First-principles data

## TmScO3 in Pnma
GGA-PBE results
ρ: 7.13 g/cm³
E$_{compound}$ − E$_{competing}$ phases: 49 meV atom⁻¹

## Sc2AsS in P4/mmm
r²SCAN results
ρ: 4.27 g/cm³
cohesive energy: 5.34 eV per atom
DOS(E$_F$): 0.354 per eV per atom

## orthorhombic BiNiO3 in Pnma
r2SCAN+U results
ρ: 9.09 g/cm³
E$_{compound}$ − E$_{competing}$ phases: 53 meV atom⁻¹
DOS(E$_F$): 0.42 per eV per atom

## Sn8Si17O32S18 in P-3m1
r2SCAN+rVV10 results
ρ: 3.15 g/cm³
cohesive energy: 5.52 eV per atom

## Ba$_2$CeO$_4$ in Pbam, no. 55
r²SCAN results
ρ: 6.12 g/cm³
E$_{compound}$ − E$_{competing}$ phases: -11 meV atom⁻¹
cohesive energy: 6.02 eV per atom

## Ce$_2$Os$_9$B$_6$ in P6/mmm, no. 191
GGA-PBE results
ρ: 14.23 g/cm³
E$_{compound}$ − E$_{competing}$ phases: 198 meV atom⁻¹
cohesive energy: 7.33 eV per atom
DOS(E$_F$): 0.74 per eV per atom

## Ti7Sb in Pm-3
GGA-PBE results
ρ: 5.35 g/cm³
E$_{compound}$ − E$_{competing}$ phases: 51 meV atom⁻¹
cohesive energy: 5.11 eV per atom
DOS(E$_F$): 1.51 per eV per atom

## Sc2Se3 in Fddd
r²SCAN results
ρ: 4.48 g/cm³
cohesive energy: 5.10 eV per atom
experimental value: density 4.55 g/cm³ (Sc2S3 type, orthorhombic, 298 K), cohesive energy 4.91 eV per atom (heats of formation)